Computed values

## orthorhombic NiCuAl (Imma)
DFT (PBEsol) results
lowest optical phonon at the zone centre (negative if imaginary): -111.6 cm⁻¹